Calculated properties

atomic O on C-precovered Ir(111) (3.9 C/nm²) (1.03 nm² cell) was studied in rev-vdW-DF2 (remark: the search may have missed a lower arrangement of the layer), where its smallest bond length between O of the adsorbate and Ir of the surface equals 2.05 Å.